Simulation summary

RPBE//r2SCAN+rVV10 run on H-covered 4H-SiC(11-20), neutral B atom on Si's site, 1.07 nm² cell (remark: r2SCAN+rVV10 missed its lab check; includes a rearrangement of the surface; may include the trapping of the dopant's carrier) finished: segregation energy from the fifth atomic layer to the second atomic layer (negative if favourable) = 0.05 eV